DFT results

At the rev-vdW-DF2 on r2SCAN+rVV10 geometries level, one Ta atom on free-standing monolayer 1H-MoTe2 with O in place of one Te of the upper face (remark: the same calculation in r2SCAN+rVV10 missed its lab check; the top is a crossing of two electronic states; the path crosses beside the opening) shows an energy relative to the free atom (at the transition state for passing through) of -2.10 eV and an energy relative to an adatom on the pristine sheet (at the transition state for passing through) of 0.12 eV.
According to r2SCAN+rVV10, one Nb atom on free-standing monolayer 1H-WSe2 with two neighbouring Se vacancies in the upper face (remark: this method missed its lab check; the top is a crossing of two electronic states) has an energy relative to the free atom (at the transition state for passing through) of -2.06 eV, an energy relative to bulk Nb (at the transition state for passing through) of 4.70 eV and an energy relative to an adatom on the pristine sheet (at the transition state for passing through) of -0.36 eV.
At the RPBE-D3(0) on r2SCAN+rVV10 geometries level, one Br atom on freestanding graphene with a di-vacancy (remark: r2SCAN+rVV10 missed the one such barrier measured; bonds of the sheet break open; partly strain, at r2SCAN+rVV10's lattice constant) shows an energy relative to the free atom (at the transition state for passing through) of 1.75 eV, an energy relative to ½ Br2 (at the transition state for passing through) of 2.86 eV and an energy relative to an adatom on the pristine sheet (at the transition state for passing through) of 2.55 eV.
At the r2SCAN+rVV10 level, one C atom on free-standing graphene with a Stone-Thrower-Wales defect (remark: r2SCAN+rVV10 missed the one such barrier measured; bonds of the sheet break open; changing places with one of the sheet's atoms may be far easier) shows an energy relative to the free atom (at the transition state for passing through) of -3.10 eV and an energy relative to an adatom on the pristine sheet (at the transition state for passing through) of -2.10 eV.
According to r2SCAN+rVV10, one lead atom on an unsupported 1T-HfSe2 monolayer with two selenium vacancies, one on each side, at the closest possible distance (remark: this method missed its lab check; may not be converged; the empty opening is metastable) has an energy relative to the free atom (at the transition state for passing through) of -2.44 eV, an energy relative to bulk Pb (at the transition state for passing through) of 0.67 eV and an energy relative to an adatom on the pristine sheet (at the transition state for passing through) of -0.58 eV.
At the rev-vdW-DF2 on r2SCAN+rVV10 geometries level, Mg single atom on free-standing 1L 1T-PtSe2 with one V_Pt (remark: the same calculation in r2SCAN+rVV10 missed its lab check; may not be converged) shows an energy relative to the free atom (at the transition state for passing through) of -1.02 eV and an energy relative to an adatom on the pristine sheet (at the transition state for passing through) of -0.30 eV.